Within N12, AlH5Na2 in No. 123 is found to have a static dielectric constant of 11.
Within PBEsol, CaGa2Se2Te2 in No. 66 is found to have a hole mass (harmonic mean over directions) of 0.501 m_e.
Within PET-OMat-S (machine-learned potential), Se7Sr3V2 in No. 139 is found to have a formation energy of -1.2 eV per atom.
CZr6 in No. 162 was studied in HISS, where its theoretical band gap equals 0.0 eV.